r2SCAN+U run on Fe2EuBaO5 (P4/mmm, No. 123) finished: bulk modulus = 141 GPa
r2SCAN+rVV10 run on C13H14FIN2 (P-1) finished: bulk modulus = 11 GPa
r2SCAN run on Y3La (Cmmm, No. 65) finished: bulk modulus = 29 GPa
r2SCAN run on CuRh5La8 (I-4, No. 82) finished: bulk modulus = 57 GPa
r2SCAN run on InMn8Ta3 (P3m1, No. 156) finished: bulk modulus = 104 GPa
r2SCAN+rVV10 run on MoNbS4 (Pm, No. 6) finished: bulk modulus = 55 GPa
r2SCAN run on RuScAs (P-62m, No. 189) finished: bulk modulus = 168 GPa
r2SCAN run on AlNi2MgY8 (Imm2, No. 44) finished: bulk modulus = 56 GPa